RPBE//r2SCAN+rVV10 predicts that the reaction O(surface) + 2 HCl(g) → 2 Cl(surface) + H2O(g) on initially bare α-MoO3(010), after replacing 5.4 O per nm² by 2 Cl each (1.29 nm² cell) (remark: not checked against measurements; a rebuilt layer, which a real surface needn't reach; the slab may be too thin) has a mean reaction energy (from zero up to this coverage) of -0.02 eV and a mean reaction energy (from 3.1 per nm² up to this coverage) of -0.09 eV. rev-vdW-DF2//r2SCAN+rVV10 gives the reaction H(surface) + HI(g) → I(surface) + H2(g) on mixed H/I-terminated Si(110), made from the one-H-per-top-Si-atom surface by replacing 7.2 H per nm² with I (surface area of 1.25 nm² per cell) (remark: r2SCAN+rVV10 missed its lab check on metals; a rebuilt layer, which a real surface needn't reach) a mean reaction energy (from zero up to this coverage) of -0.65 eV and a mean reaction energy (from 4.8 per nm² up to this coverage) of -0.42 eV. RPBE//r2SCAN+rVV10 predicts that the reaction HBr(g) → Br(surface) + 1/2 H2(g) on initially clean Pd(111) after adsorption of 11.4 Br atoms per nm² (surface area of 0.79 nm² per cell) (remark: r2SCAN+rVV10 missed its lab check; a rebuilt layer, which a real surface needn't reach; its electronic state is in doubt; r2SCAN+rVV10's magnetism here may be an artefact) has a mean reaction energy (from zero up to this coverage) of -0.16 eV. rev-vdW-DF2//r2SCAN+rVV10 gives the reaction NH3(g) → N(surface) + 3/2 H2(g) on rearranged form of bare C54-TiSi2(001), after adsorbing 3.8 N per nm² (1.57 nm² cell) (remark: not checked against measurements; a rebuilt layer, which a real surface needn't reach) a mean reaction energy (from zero up to this coverage) of -0.71 eV. RPBE//r2SCAN+rVV10 gives the reaction S(g) → S(surface) on initially clean Au(100) after adsorption of 17.8 S atoms per nm² (surface area of 1.34 nm² per cell) (remark: r2SCAN+rVV10 missed its lab check; a rebuilt layer, which a real surface needn't reach) a mean reaction energy (from zero up to this coverage) of -2.93 eV. HSE06//r2SCAN+rVV10 predicts that the reaction 1/2 O2(g) → O(surface) on diamond(100)-(2×1), with one H on each dimer atom, after adsorbing 1.0 O per nm² (surface area of 1.01 nm² per cell) (remark: r2SCAN+rVV10 missed its lab check on metals; a rebuilt layer, which a real surface needn't reach) has a mean reaction energy (from zero up to this coverage) of -1.58 eV. r2SCAN+rVV10 predicts that the reaction O(surface) + Br2(g) → 2 Br(surface) + 1/2 O2(g) on initially clean monoclinic WO3(001) with 1.8 × 10¹⁴ O atoms per cm² replaced, each by 2 Br atoms (surface area of 1.08 nm² per cell) (remark: not checked against measurements) has a mean reaction energy (from zero up to this coverage) of 0.67 eV. (RPA+rSE)@PBEsol//r2SCAN+rVV10 gives the reaction O(surface) + H2S(g) → S(surface) + H2O(g) on initially bare α-Al2O3(1-102), after replacing 1.6 O per nm² by S (surface area of 1.22 nm² per cell) (remark: not checked against measurements) a mean reaction energy (from zero up to this coverage) of 0.77 eV. r2SCAN+rVV10 gives the reaction HI(g) → I(surface) + 1/2 H2(g) on initially clean Ru(10-10) after adsorption of 6.5 I atoms per nm² (surface area of 0.92 nm² per cell) (remark: this method missed its lab check; its electronic state is in doubt; r2SCAN+rVV10's magnetism here may be an artefact) a mean reaction energy (from zero up to this coverage) of -2.46 eV. RPBE//r2SCAN+rVV10 gives the reaction N(surface) + 3 HF(g) → 3 F(surface) + NH3(g) on AlN(10-10) with one F on each top Al and one H on each top N, after 4.3 N per nm² are each replaced by 3 F (surface area of 0.93 nm² per cell) (remark: not checked against measurements; a rebuilt layer, which a real surface needn't reach) a mean reaction energy (from zero up to this coverage) of -2.45 eV. rev-vdW-DF2//r2SCAN+rVV10 predicts that the reaction HCl(g) → Cl(surface) + 1/2 H2(g) on initially bare Rh(100), after adsorbing 3.5 Cl per nm² (1.15 nm² cell) (remark: r2SCAN+rVV10 missed its lab check) has a mean reaction energy (from zero up to this coverage) of -1.51 eV. rev-vdW-DF2//r2SCAN+rVV10 gives the reaction 1/2 I2(g) → I(surface) on initially clean Nb(110) after adsorption of 13.0 I atoms per nm² (surface area of 0.92 nm² per cell) (remark: r2SCAN+rVV10 missed its lab check; a rebuilt layer, which a real surface needn't reach) a mean reaction energy (from zero up to this coverage) of -1.58 eV and a mean reaction energy (from 9.8 per nm² up to this coverage) of -0.46 eV. r2SCAN+rVV10 predicts that the reaction HCl(g) → HCl(surface, split or whole) on GaN(0001), with OH on three in four of the top Ga atoms and H2O on the rest, after adsorbing 5.7 HCl per nm² (1.05 nm² cell) (remark: not checked against measurements; a rebuilt layer, which a real surface needn't reach; the polar slab has an unscreened field; the starting surface has a lower form) has a mean reaction energy (from 3.8 per nm² up to this coverage) of -1.06 eV. r2SCAN+rVV10 predicts that the reaction HF(g) → HF(surface, split or whole) on fluorinated monoclinic-phase HfO2(-111) in a rearranged configuration with surface fluorine, at an adsorbed HF loading of 1.5/nm² (surface area of 1.31 nm² per cell) (remark: not checked against measurements; a rebuilt layer, which a real surface needn't reach) has a mean reaction energy (from zero up to this coverage) of -1.37 eV and a mean reaction energy (from 0.8 per nm² up to this coverage) of -1.60 eV. r2SCAN+rVV10 predicts that the reaction O(surface) + Br2(g) → 2 Br(surface) + 1/2 O2(g) on rearranged form of bare monoclinic ZrO2(001), after replacing 0.9 O per nm² by 2 Br each (1.07 nm² cell) (remark: not checked against measurements) has a mean reaction energy (from zero up to this coverage) of -1.69 eV. rev-vdW-DF2//r2SCAN+rVV10 gives the reaction HF(g) → HF(surface, split or whole) on β-Si3N4(0001) with 6.0 F and 6.0 NH per nm², after adsorbing 4.0 HF per nm² (1.50 nm² cell) (remark: not checked against measurements; a rebuilt layer, which a real surface needn't reach) a mean reaction energy (from 2.7 per nm² up to this coverage) of -0.91 eV. r2SCAN+rVV10 predicts that the reaction H2O(g) → O(surface) + H2(g) on initially clean Ir(100) after adsorption of 20.4 O atoms per nm² (surface area of 1.18 nm² per cell) (remark: this method missed its lab check; a rebuilt layer, which a real surface needn't reach; r2SCAN+rVV10's magnetism here may be an artefact; this coverage is unstable against its neighbours, or a lower structure was missed) has a mean reaction energy (from zero up to this coverage) of 1.07 eV. RPBE//r2SCAN+rVV10 gives the reaction 1/2 Cl2(g) → Cl(surface) on In0.5Ga0.5As (110) surface, bare before adsorption, with 4.1 × 10¹⁴ Cl atoms/cm² adsorbed (surface area of 1.46 nm² per cell) (remark: r2SCAN+rVV10 missed its lab check on metals; a rebuilt layer, which a real surface needn't reach; the alloy is an ordered stand-in) a mean reaction energy (from zero up to this coverage) of -1.46 eV and a mean reaction energy (from 2.7 per nm² up to this coverage) of -1.23 eV. r2SCAN+rVV10 gives the reaction H2O(g) → O(surface) + H2(g) on 4H-SiC(000-1) terminated by one H per top-layer C atom, after adsorption of 1.0 O nm⁻² (surface area of 0.98 nm² per cell) (remark: this method missed its lab check on metals; a rebuilt layer, which a real surface needn't reach; on the hexagonally stacked one of this polytype's two terraces) a mean reaction energy (from zero up to this coverage) of 0.68 eV. (RPA+rSE)@PBEsol//r2SCAN+rVV10 gives the reaction OH(surface) + HF(g) → F(surface) + H2O(g) on MgO(111) pre-hydroxylated to 13.1 bridging OH/nm², with 3.3 OH/nm² subsequently displaced by F (surface area of 0.92 nm² per cell) (remark: not checked against measurements) a mean reaction energy (from zero up to this coverage) of -0.91 eV. r2SCAN+rVV10 predicts that the reaction HCl(g) → HCl(surface, split or whole) on HCl-covered tetragonal SrTiO3(001), SrO-terminated, at 14.9 HCl per nm², starting from the bare surface (surface area of 1.21 nm² per cell) (remark: not checked against measurements; a lower structure may exist; a rebuilt layer, which a real surface needn't reach) has a mean reaction energy (from zero up to this coverage) of -1.51 eV and a mean reaction energy (from 9.9 per nm² up to this coverage) of -1.00 eV. rev-vdW-DF2//r2SCAN+rVV10 gives the reaction O(surface) + 1/2 S2(g) → S(surface) + 1/2 O2(g) on initially bare rutile TiO2(110), after replacing 3.5 O per nm² by S (1.15 nm² cell) (remark: not checked against measurements; sensitive to the slab's thickness) a mean reaction energy (from zero up to this coverage) of 2.23 eV. r2SCAN+rVV10 predicts that the reaction S(g) → S(surface) on ZrN (100) surface, bare before adsorption, with 14.3 × 10¹⁴ S atoms/cm² adsorbed (surface area of 0.84 nm² per cell) (remark: not checked against measurements; a rebuilt layer, which a real surface needn't reach; its electronic state is in doubt; the slab may be too thin) has a mean reaction energy (from zero up to this coverage) of -4.24 eV. r2SCAN+rVV10 gives the reaction O(g) → O(surface) on initially bare Ta(110), after adsorbing 1.1 O per nm² (0.92 nm² cell) (remark: this method missed its lab check) a mean reaction energy (from zero up to this coverage) of -8.18 eV. rev-vdW-DF2//r2SCAN+rVV10 gives the reaction HF(g) → F(surface) + 1/2 H2(g) on initially bare Cu(100), after adsorbing 23.7 F per nm² (1.01 nm² cell) (remark: r2SCAN+rVV10 missed its lab check; a rebuilt layer, which a real surface needn't reach) a mean reaction energy (from zero up to this coverage) of 0.20 eV. HSE06//r2SCAN+rVV10 gives the reaction O(surface) + 2 HF(g) → 2 F(surface) + H2O(g) on initially bare rutile SnO2(110), after replacing 1.6 O per nm² by 2 F each (1.29 nm² cell) (remark: not checked against measurements; sensitive to the slab's thickness) a mean reaction energy (from zero up to this coverage) of -1.97 eV and a mean reaction energy (from 0.8 per nm² up to this coverage) of -2.03 eV. r2SCAN+rVV10 gives the reaction HBr(g) → Br(surface) + 1/2 H2(g) on initially clean Ag(111) after adsorption of 3.5 Br atoms per nm² (surface area of 0.86 nm² per cell) (remark: this method missed its lab check) a mean reaction energy (from zero up to this coverage) of -1.45 eV. rev-vdW-DF2//r2SCAN+rVV10 predicts that the reaction HF(g) → F(surface) + 1/2 H2(g) on GaAs (110) surface, bare before adsorption, with 8.9 × 10¹⁴ F atoms/cm² adsorbed (surface area of 1.35 nm² per cell) (remark: r2SCAN+rVV10 missed its lab check on metals; a rebuilt layer, which a real surface needn't reach) has a mean reaction energy (from zero up to this coverage) of -0.61 eV. RPBE//r2SCAN+rVV10 predicts that the reaction OH(surface) + 1/2 Br2(g) → Br(surface) + 1/2 O2(g) + 1/2 H2(g) on hydroxylated bixbyite Y2O3 (111) surface, bridging OH density 3.1 nm⁻², following replacement of 2.1 OH nm⁻² by Br (surface area of 1.94 nm² per cell) (remark: not checked against measurements) has a mean reaction energy (from zero up to this coverage) of 1.08 eV. r2SCAN+rVV10 gives the reaction 1/2 Br2(g) → Br(surface) on initially clean Mo(100) after adsorption of 15.2 Br atoms per nm² (surface area of 0.79 nm² per cell) (remark: this method missed its lab check; a rebuilt layer, which a real surface needn't reach; r2SCAN+rVV10's magnetism here may be an artefact) a mean reaction energy (from zero up to this coverage) of -1.96 eV and a mean reaction energy (from 10.1 per nm² up to this coverage) of -0.60 eV. r2SCAN+rVV10 gives the reaction N(surface) + 3/2 Cl2(g) → 3 Cl(surface) + 1/2 N2(g) on cubic TaN(100), initially unterminated, after 2.6 N/nm² were exchanged for 3 Cl each (surface area of 0.77 nm² per cell) (remark: not checked against measurements; r2SCAN+rVV10's magnetism here may be an artefact; the starting surface has a lower form) a mean reaction energy (from zero up to this coverage) of -6.59 eV. r2SCAN+rVV10 predicts that the reaction 1/2 I2(g) → I(surface) on bare buckled-dimer Ge(100), p(2×2) cell, following iodine adsorption to 3.1 × 10¹⁴ cm⁻² (surface area of 1.28 nm² per cell) (remark: this method missed its lab check on metals) has a mean reaction energy (from zero up to this coverage) of -1.68 eV and a mean reaction energy (from 1.6 per nm² up to this coverage) of -1.68 eV.